Task: estimate the revPBE+D3 result for AgI (F-43m) (remark: of the electrons alone, at long wavelengths).
Answer: refr. index 2.27 and optical birefringence 0.000
When it is measured, the refractive index is 2.22 (sphalerite, at 589 nm). When AgI (iodyrite, P63mc) is measured, the size of the birefringence is 0.01 (single crystal, at 589 nm).

Q: What does r2SCAN0 give for calcite-type VBO3 (R-3c)?
A: The spin moment per V atom is 1.61 μ_B.

Q: What does r2SCAN+D3 give for tetragonal K3NaSn3Se8 (P4/nbm, No. 125)?
A: The enthalpy of formation is -0.9 eV/atom.

Task: estimate the r2SCAN0 result for CoBr2 (P-3m1) (remark: in its own antiferromagnetic order).
Answer: net magnetization 0.0 μ_B/atom